We ran r2SCAN meta-GGA on CaNiSn3 (space group Cmmm) and found that its average imaginary part of the interband relative permittivity (800–2500 nm) is 23. We ran r2SCAN meta-GGA on tetragonal cobalt silicide (Co4Si) (space group I4/m, tetragonal) and found that its mean net atomic charge of Co from Bader analysis is -0.02 e and its mean net atomic charge of Si from Bader analysis is 0.08 e.